DFT-r2SCAN gives neutral B in an interstitial position in Cu₃IrMg₂ (R-3m, No. 166) (24-atom host supercell) a largest displacement of a host atom of 0.660 Å.

DFT-r2SCAN gives neutral H in an interstitial position in LuLaCs₂S₄ (P-3m1, No. 164) (32-atom host supercell) a largest displacement of a host atom of 0.099 Å.

DFT-r2SCAN predicts that a neutral Pt-on-Sn antisite in LuPtSn (P31m) (27-atom cell) has a largest displacement of a host atom of 0.188 Å.

DFT-r2SCAN gives the neutral Sn self-interstitial in Sn₂InMg₉ (P4/mmm, No. 123) (24-atom host supercell) a largest displacement of a host atom of 0.817 Å.